crystal	symmetry	theory	result	measured
Pt₂NiAl	Fm3̄m	r2SCAN meta-GGA	density 14.55 g/cm³; E_coh 5.53 eV/atom; N(EF) 0.73 per eV per atom	-
Fr2CdPbPo4	C2	r²SCAN+rVV10	density 7.40 g/cm³	-
Sr₂LaInS₄	P4/mmm	r²SCAN+rVV10	density 4.40 g/cm³; E_coh 4.87 eV/atom; N(EF) 0.272 per eV per atom	-
ZnS₂O₇ (zinc disulfate)	C2	GGA-PBE	density 2.88 g/cm³; energy above the lowest-energy combination of other phases 39 meV/atom; E_coh 4.16 eV/atom	-
SrReO₃	Pnma	r2SCAN meta-GGA	density 8.58 g/cm³; E_coh 5.88 eV/atom	-
In2GaAl2P5	I-4m2	r²SCAN+rVV10	density 3.79 g/cm³; energy above the lowest-energy combination of other phases 21 meV/atom; E_coh 3.87 eV/atom	-
Sr₄Mn₃O₈Cl₂	I4/mmm	r2SCAN meta-GGA	density 4.95 g/cm³; energy above the lowest-energy combination of other phases -4 meV/atom; E_coh 5.16 eV/atom	-
FeNi3	R-3m	r2SCAN meta-GGA	density 8.89 g/cm³; energy above the lowest-energy combination of other phases 12 meV/atom; E_coh 4.77 eV/atom; N(EF) 0.59 per eV per atom	-
monoclinic silver carbonate	-	r²SCAN+rVV10	density 6.32 g/cm³; energy above the lowest-energy combination of other phases -85 meV/atom; E_coh 4.64 eV/atom	density = 6.077 g/cm³ (monoclinic, 293 K)
MnVSiO₅	Cc	r²SCAN+U	density 3.87 g/cm³; energy above the lowest-energy combination of other phases 56 meV/atom	-
La2RhSi3	Fmmm	r2SCAN meta-GGA	density 5.92 g/cm³; energy above the lowest-energy combination of other phases 7 meV/atom; E_coh 5.53 eV/atom; N(EF) 0.25 per eV per atom	-
Li₇NbO₆	R3	r2SCAN meta-GGA	density 3.08 g/cm³; energy above the lowest-energy combination of other phases 39 meV/atom; E_coh 4.79 eV/atom	-
ZrPt	Cmcm	GGA-PBE	density 12.28 g/cm³; energy above the lowest-energy combination of other phases -115 meV/atom; E_coh 6.97 eV/atom; N(EF) 0.42 per eV per atom	-
Rb₂Ba₄S₅	P2/m	r²SCAN+rVV10	density 3.62 g/cm³; E_coh 4.39 eV/atom	-
Na₅ZnSiP	R3m	r2SCAN meta-GGA	density 2.18 g/cm³; energy above the lowest-energy combination of other phases 59 meV/atom; E_coh 2.10 eV/atom	-
SrGeTeO₆	P312	r2SCAN meta-GGA	density 5.24 g/cm³; energy above the lowest-energy combination of other phases -58 meV/atom; E_coh 4.75 eV/atom	-
LiBaBi	Pnma	GGA-PBE	density 5.98 g/cm³; energy above the lowest-energy combination of other phases -86 meV/atom; E_coh 2.87 eV/atom	-
Tl₂HgO₂	C2/m	r²SCAN+rVV10	density 10.17 g/cm³; E_coh 2.83 eV/atom	-
EuThF₆	P6̄m2	r2SCAN meta-GGA	density 7.53 g/cm³; energy above the lowest-energy combination of other phases 27 meV/atom; E_coh 5.95 eV/atom; N(EF) 1.00 per eV per atom	-
GdMgAg₂	Fm3̄m	r2SCAN meta-GGA	density 7.64 g/cm³; E_coh 3.12 eV/atom; N(EF) 0.60 per eV per atom	-
Zr3Mo2Ga3B	P63/mcm	r2SCAN meta-GGA	density 7.76 g/cm³; E_coh 5.37 eV/atom; N(EF) 0.525 per eV per atom	-
Rb₂Co₂O₅	R3̄m	r²SCAN+U	density 3.97 g/cm³; energy above the lowest-energy combination of other phases 130 meV/atom	-
LiAlSiI₃Br₅	P2₁3	r2SCAN meta-GGA	density 3.41 g/cm³; energy above the lowest-energy combination of other phases 35 meV/atom; E_coh 2.86 eV/atom	-
Cs13Au4Bi3	R3	GGA-PBE	density 4.10 g/cm³; energy above the lowest-energy combination of other phases 10 meV/atom; E_coh 1.78 eV/atom	-
V₂As	P4/nmm	GGA-PBEsol	density 7.22 g/cm³; N(EF) 0.97 per eV per atom	V2As (phase not stated): density = 6.39 g/cm³
HgPt₂Se₃	P3̄m1	HSE06+D3	density 11.40 g/cm³; energy above the lowest-energy combination of other phases -44 meV/atom	density = 10.9 g/cm³ (jacutingaite, synthetic)
SrCu₂As₂	I4/mmm	r2SCAN meta-GGA	density 6.40 g/cm³; energy above the lowest-energy combination of other phases 10 meV/atom; E_coh 3.66 eV/atom; N(EF) 0.33 per eV per atom	-
PbF₄ (lead tetrafluoride)	C2/c	GGA-PBE	density 3.77 g/cm³; energy above the lowest-energy combination of other phases 22 meV/atom; E_coh 3.32 eV/atom	PbF4 (I4/mmm): density = 6.7 g/cm³, cohesive energy = 3.02 eV per atom (heats of formation)
NiMnO3	Cmcm	r²SCAN+rVV10	density 5.93 g/cm³; E_coh 4.96 eV/atom	-
Li2AgP	P63/mmc	r²SCAN+rVV10	density 3.82 g/cm³; energy above the lowest-energy combination of other phases 200 meV/atom; E_coh 2.84 eV/atom; N(EF) 0.12 per eV per atom	-
PrThAsSe	R3m	r²SCAN+rVV10	density 8.10 g/cm³; energy above the lowest-energy combination of other phases 25 meV/atom; N(EF) 0.49 per eV per atom	-
Ba₂VWO₆	Fm3̄m	r2SCAN meta-GGA	density 7.63 g/cm³; E_coh 6.29 eV/atom	-